Calculated properties

r2SCAN on HSE06 geometries predicts that P on C's site next to a vacancy of C in 4H-SiC (space group P63mc) (4H polytype, charge 0, spin 1/2, on the hexagonal site of C and the quasi-cubic site of C, about Cs symmetry, nucleus: C with 4 Si at 1.87 to 1.95 Å, 3.58 Å from the atom with the most spin, mean of 2 alike) (remark: this charge is never the stable one; in a test radical the isotropic part was over 25% off the all-electron value) has an isotropic ¹³C hyperfine coupling constant of 25.6 MHz and an anisotropic ¹³C HFC A_aniso (A∥ = A_iso + 2A_aniso) of 3.27 MHz.